Computed values

We ran r²SCAN+rVV10 on ZrHSCl (No. 160) and found that its layer thickness between outermost nuclei is 3.39 Å, its layer strain when freed is 0.0 %, its layer spacing in the crystal is 6.41 Å and its shortest contact between layers is 3.64 Å. We ran r²SCAN+rVV10 on Ba8Pd3P (R-3m) and found that its layer thickness between outermost nuclei is 3.37 Å, its layer strain when freed is 0.8 %, its layer spacing in the crystal is 7.53 Å and its shortest contact between layers is 4.88 Å. We ran r²SCAN+rVV10 on Er₂Te₅O₁₃ (No. 2) and found that its layer thickness between outermost nuclei is 10.73 Å, its layer spacing in the crystal is 10.42 Å and its shortest contact between layers is 2.70 Å. We ran r²SCAN+U+rVV10 on MoCl3 (C2/m) and found that its layer thickness between outermost nuclei is 2.83 Å, its layer strain when freed is 0.0 %, its layer spacing in the crystal is 5.87 Å and its shortest contact between layers is 3.64 Å. We ran r²SCAN+rVV10 on SnZrSe₃S (No. 31) and found that its layer thickness between outermost nuclei is 3.13 Å, its layer strain when freed is 0.0 %, its layer spacing in the crystal is 6.17 Å and its shortest contact between layers is 3.75 Å. We ran r²SCAN+rVV10 on KNH₂SeO₃ (No. 14) and found that its layer thickness between outermost nuclei is 8.32 Å, its layer spacing in the crystal is 7.76 Å and its shortest contact between layers is 1.86 Å. When PtAg₂F₆ (No. 148) is calculated with r²SCAN+rVV10, the layer thickness between outermost nuclei is 2.04 Å, the layer strain when freed is 0.5 %, the layer spacing in the crystal is 3.84 Å and the shortest contact between layers is 2.75 Å. We ran r²SCAN+rVV10 on AlS (No. 12) and found that its layer thickness between outermost nuclei is 5.41 Å, its layer spacing in the crystal is 6.94 Å and its shortest contact between layers is 3.67 Å. When Ba4RhCu (P2/m) is calculated with r²SCAN+rVV10, the layer thickness between outermost nuclei is 3.30 Å, the layer strain when freed is 0.0 %, the layer spacing in the crystal is 7.24 Å and the shortest contact between layers is 4.59 Å. When Rh₂BaF₁₂ (No. 2) is calculated with r²SCAN+rVV10, the layer thickness between outermost nuclei is 7.62 Å, the layer spacing in the crystal is 8.53 Å and the shortest contact between layers is 2.74 Å. When Zn3In2S6 (P3m1) is calculated with r²SCAN+rVV10, the layer thickness between outermost nuclei is 15.71 Å, the layer strain when freed is -0.4 %, the layer spacing in the crystal is 18.16 Å and the shortest contact between layers is 3.31 Å. We ran r²SCAN+rVV10 on SrS₂O₆ (No. 146) and found that its layer thickness between outermost nuclei is 2.87 Å, its layer strain when freed is 0.9 %, its layer spacing in the crystal is 5.49 Å and its shortest contact between layers is 3.18 Å. We ran r²SCAN+rVV10 on TaGaBr₆ (No. 12) and found that its layer thickness between outermost nuclei is 3.56 Å, its layer spacing in the crystal is 5.54 Å and its shortest contact between layers is 3.78 Å. When Pd₂CaBa₃ (No. 12) is calculated with r²SCAN+rVV10, the layer thickness between outermost nuclei is 3.89 Å, the layer spacing in the crystal is 7.08 Å and the shortest contact between layers is 4.52 Å. When Bi₂OS₂ (No. 129) is calculated with r²SCAN+rVV10, the layer thickness between outermost nuclei is 10.90 Å, the layer strain when freed is -0.3 %, the layer spacing in the crystal is 13.91 Å and the shortest contact between layers is 3.35 Å. We ran r²SCAN+rVV10 on AuBiO₃ (No. 62) and found that its layer thickness between outermost nuclei is 1.44 Å, its layer spacing in the crystal is 3.73 Å and its shortest contact between layers is 2.70 Å. When CuC₅N₂H₅I (No. 2) is calculated with r²SCAN+rVV10, the layer thickness between outermost nuclei is 4.95 Å, the layer spacing in the crystal is 6.18 Å and the shortest contact between layers is 2.43 Å. We ran r²SCAN+rVV10 on Bi3SBr7 (P3m1) and found that its layer thickness between outermost nuclei is 3.46 Å, its layer strain when freed is 0.0 %, its layer spacing in the crystal is 6.34 Å and its shortest contact between layers is 3.80 Å. We ran r²SCAN+rVV10 on GaPdSr₂ (No. 160) and found that its layer thickness between outermost nuclei is 3.87 Å, its layer strain when freed is 1.5 %, its layer spacing in the crystal is 7.91 Å and its shortest contact between layers is 4.59 Å. We ran r²SCAN+rVV10 on CrCu₂S₄ (No. 121) and found that its layer thickness between outermost nuclei is 2.56 Å, its layer strain when freed is 0.0 %, its layer spacing in the crystal is 4.97 Å and its shortest contact between layers is 3.56 Å. We ran r²SCAN+U+rVV10 on Mn2TiO6 (C2/m) and found that its layer thickness between outermost nuclei is 1.91 Å, its layer spacing in the crystal is 4.40 Å and its shortest contact between layers is 2.97 Å. When In₄SeS₃ (No. 31) is calculated with r²SCAN+rVV10, the layer thickness between outermost nuclei is 6.55 Å, the layer spacing in the crystal is 9.60 Å and the shortest contact between layers is 3.79 Å. When FeNb3Se8S2 (Pm) is calculated with r²SCAN+rVV10, the layer thickness between outermost nuclei is 7.58 Å, the layer spacing in the crystal is 8.20 Å and the shortest contact between layers is 3.20 Å. We ran r²SCAN+U+rVV10 on CoO₂H₂ (No. 12) and found that its layer thickness between outermost nuclei is 4.01 Å, its layer strain when freed is -0.5 %, its layer spacing in the crystal is 4.53 Å and its shortest contact between layers is 1.89 Å.